Simulation summary

formula, symmetry, system, functional, remark, result
WMoS4, Pmma, same cell size and shape as WMoSe4, optB88-vdW, -, conduction-band effective mass 0.53 m_0
LiScSTe, Pmm2, -2% isotropic strain within the (001) plane, PBEsol, -, elastic strain energy 7.255 meV atom⁻¹; average in-plane stress (tensile positive) -2.589 GPa
PbZrO2Se, P4mm, +2% biaxial strain in the (100) plane, GLLB-SC, -, conduction-band effective mass 0.54 m_0
ZnO, P4/nmm, -, r²SCAN+rVV10, doubtful, DOS within ~0.2 eV of EF 0.024 states/eV per atom